First-principles data

OH-terminated amorphous HfO2 (6.7 OH nm⁻²), surface Hf atom (bonded to 6 O, and to F of the adsorbate; 3.1 Å below the adsorbate-free surface's top heavy atom) beside reacted XeF2 (split into Xe (with no bond to the surface) and 2 × F (on Hf)), 0.84 nm⁻² coverage | r²SCAN+rVV10 (remark: one small patch, and a learned potential made the glass; other products may be lower) | shortest bond length Hf-O 2.10 Å | longest bond length Hf-O 2.37 Å | bond length Hf-F (to the adsorbate) 1.96 Å